Compound & Space group & Method & Average volume per atom [Å³ per atom] \\
\hline
Ru3W5 & #6 & DFT-PBEsol & 15 \\